monoclinic Sc$_6$Lu$_2$InS$_3$ in C2/m was studied in DFT (r2SCAN), where its lowest zone-centre optic mode frequency (negative when imaginary) equals 51.88 1/cm.
tetragonal MnZn$_2$CoSe$_4$ in P-42m (-0.75% uniaxial strain along [001]) was studied in DFT-PBEsol (remark: doubtful), where its lowest zone-centre optic mode frequency (negative when imaginary) equals 57.63 1/cm.
Within MACE-MPA-0 (machine-learned potential), InGaAl2Sb4 in Cm is found to have a volume per atom of 31 Å³ per atom.
orthorhombic SiGe$_5$ in Imm2 was studied in GFN1-xTB (tight binding), where its volume per atom equals 24 Å³ per atom.
rhombohedral Lu$_2$ZnTiO$_6$ in R-3 (on the lattice of La2ZnTiO6) was studied in DFT (r2SCAN), where its mean nearest-neighbour (NN) spacing equals 2.046 angstrom and its mean bond length between the Lu site and its 3 nearest neighbours equals 2.203 angstrom.
Within DFT (r2SCAN), monoclinic Zn$_2$Ge$_2$P$_3$Sb in C2 (on the lattice of Zn2Ge2P3As) is found to have a calculated band gap of 1.0 eV.
tetragonal Mn$_2$AuGe in P4/mmm was studied in DFT-PBEsol, where its bulk modulus B$_0$ equals 154 GPa.
Within DFT (LDA), rhombohedral Sc$_2$ZnGeO$_6$ in R-3 is found to have a calculated band gap of 3.8 eV.
rhombohedral Mg$_2$In$_2$O$_5$ in R3m (-1.5% uniaxial strain along [0001]) was studied in PET-MAD-S 1.6 (machine-learned potential), where its strain energy per atom equals 1.629 meV per atom and its uniaxial stress σ (positive in tension) equals -2.669 GPa.
monoclinic Au$_2$ZnSnS$_3$Te in Cm was studied in hybrid DFT (HSE06) (remark: doubtful: it includes the strain energy of another functional's geometry), where its E$_f$ equals -0.3 eV atom⁻¹.
trigonal ZnHgSeTe in P3m1 (+1.5% biaxial strain in the (001) plane) was studied in Stillinger-Weber (force field), where its volume per atom equals 28 Å³ per atom.
tetragonal CoNi$_2$Ga in P4/mmm was studied in DFT (r2SCAN), where its volume per atom equals 11 Å³ per atom.